Computed values

Task: estimate the r²SCAN result for scandium platinum boride (Sc2Pt6B) (R-3m).
Answer: NN Pt–B separation 2.11 angstrom and NN Sc–Pt separation 2.84 angstrom

Q: What does r2SCAN+U give for radium manganese oxide (RaMnO3) (P6_3/mmc)?
A: The NN Mn–O separation is 1.91 angstrom and the NN Ra–O separation is 2.94 angstrom.

Q: What does r²SCAN give for SrZnSn2 (P21/m)?
A: The NN Zn–Sn separation is 2.63 angstrom and the NN Sr–Sn separation is 3.38 angstrom.

Q: What does r²SCAN give for copper aluminum silicide (CuAl6Si2) (P-62m)?
A: The NN Cu–Al separation is 2.49 angstrom and the NN Al–Si separation is 2.51 angstrom.